compound  space group  theory  result
BaZnOTe  P63mc  r²SCAN+rVV10  m*_DOS (electrons) 0.25 m₀; electron effective density of states (Nc) at room temperature 3.1e+18 per cm³; ΔE to next CB 0.04 eV; mh 0.77 m₀; DOS effective mass m*_DOS (holes) 1.6 m₀; hole effective density of states (Nv) at room temperature 5e+19 per cm³
Rb3TmNb2O8  P-3m1  r2SCAN  ab-plane effective electron mass 0.92 m₀; me* along c 2.1 m₀